DFT results

orthorhombic W₃B₄ (Immm) / DFT-HSE06 / calculated energy gap 0.00 eV